We ran LAK with a full core hole on r²SCAN geometries on an O atom (neighbours In at 2.10 Å (which has 6 O), In at 2.11 Å (5 O), Zn at 2.14 Å (4 O), In at 2.18 Å (4 O); 2.7 Å from the defect) at an O vacancy (charge 0; the missing O was bonded to 3 In and 1 Zn; nearest metals Zn at 1.9 Å, In at 2.0 Å, In at 2.1 Å, In at 2.3 Å and In at 3.7 Å) in amorphous 4:1:1 indium-gallium-zinc oxide (spectrum broadened by 1 eV, photon energies calibrated using the experimental ZnO peak) (remark: not checked against measurements; a learned potential made the glass; it may ionize in a larger cell) and found that its peak cross-section of the O K-edge absorption (1st of 4 peaks) is 0.74 Mb, its peak cross-section of the O K-edge absorption (2nd of 4 peaks) is 0.67 Mb, its peak cross-section of the O K-edge absorption (3rd of 4 peaks) is 0.58 Mb and its peak cross-section of the O K-edge absorption (4th of 4 peaks) is 0.47 Mb.